crystal & symmetry & method & volume [Å³/atom] \\
\hline
Nb2PdS5 & C2/m & r2SCAN meta-GGA & 19.2 \\